Computed values

formula, symmetry, functional, result
BiLi12Sb3, "Imm2, no. 44", DFT-PBEsol, ρ_calc 3.487 g/cm^3; average nearest-neighbor distance 2.692 Å; length of lattice vector a 4.667 Å; b 16.60 Å; unit cell dimension c 8.083 Å; mean separation ⟨d⟩ between bismuth and its 11 closest neighbors 2.907 Å
Zn2MgCd3Se5Te, "Cm, no. 8", DFT-HSE06, ρ_calc 5.106 g/cm^3; average nearest-neighbor distance 2.550 Å; length of lattice vector a 14.16 Å; b 4.269 Å; unit cell dimension c 12.07 Å; conventional-cell β 115.3 deg
Ga2Al2SbP3, Pm, DFT-PBEsol, ρ_calc 3.816 g/cm^3; average nearest-neighbor distance 2.389 Å; length of lattice vector a 6.887 Å; b 3.975 Å; unit cell dimension c 13.18 Å; conventional-cell β 100.0 deg
Sn4Se3S, "Cm, no. 8", rev-vdW-DF2, ρ_calc 5.877 g/cm^3; average nearest-neighbor distance 2.712 Å; length of lattice vector a 8.521 Å; b 8.448 Å; unit cell dimension c 6.252 Å; conventional-cell β 110.9 deg
Pb6STeSe4, Cm, DFT-HSE06, ρ_calc 8.011 g/cm^3; average nearest-neighbor distance 3.046 Å; length of lattice vector a 22.76 Å; b 4.378 Å; unit cell dimension c 7.582 Å; conventional-cell β 109.4 deg
Pd4Ru3FeSc8, "I4/mmm, no. 139", DFT-r2SCAN, ρ_calc 7.032 g/cm^3; average nearest-neighbor distance 2.768 Å; length of lattice vector a 6.497 Å; unit cell dimension c 12.80 Å; mean separation ⟨d⟩ between ruthenium and its 8 closest neighbors 2.758 Å; mean separation ⟨d⟩ between iron and its 8 closest neighbors 2.739 Å
Ag2Cu2PdNi7, "P1, no. 1", DFT-PBEsol, ρ_calc 9.954 g/cm^3; average nearest-neighbor distance 2.487 Å; length of lattice vector a 4.448 Å; b 5.770 Å; unit cell dimension c 6.278 Å; mean separation ⟨d⟩ between palladium and its 12 closest neighbors 2.588 Å
MnFe5GeGa, Amm2, DFT-PBEsol, ρ_calc 8.653 g/cm^3; average nearest-neighbor distance 2.462 Å; length of lattice vector a 4.095 Å; b 5.079 Å; unit cell dimension c 8.794 Å; mean separation ⟨d⟩ between manganese and its 12 closest neighbors 2.523 Å